Calculated properties

We ran HSEsol on Zn2Au2Ti (110) (space group Cmcm, #63) (8.2 Å film) (remark: doubtful: it includes the strain energy of another functional's geometry) and found that its surface formation energy is 1.63 J/m2.
When IrRuSc2 (110) (space group Fm-3m, #225) (4.5 Å film) is calculated with LDA (remark: doubtful: it includes the strain energy of another functional's geometry), the surface formation energy is 2.19 J/m2.
When CoLaPO (100) (space group P4/nmm, #129) (7.8 Å film) is calculated with vdW-DF-C09 (remark: doubtful: it includes the strain energy of another functional's geometry), the surface formation energy is 1.44 J/m2.
When GaRh6Sc5 (001) (space group Immm, #71) (6.7 Å film) is calculated with HSE (remark: doubtful: it includes the strain energy of another functional's geometry), the surface formation energy is 1.88 J/m2.